wurtzite AlN (P63mc), Ca on Al's site next to Ge on Al's site, charge -1, spin 1/2, about C1 symmetry, nucleus: Ca with 5 N at 2.19 to 2.96 Å, part of the defect, 3.28 Å from the atom with the most spin by HSE06 hybrid DFT (remark: this charge is never the stable one; the isotropic part lacks core polarization) => isotropic ⁴³Ca hyperfine coupling a -0.04 MHz, axial ⁴³Ca hyperfine coupling b (A∥ = a + 2b) -0.12 MHz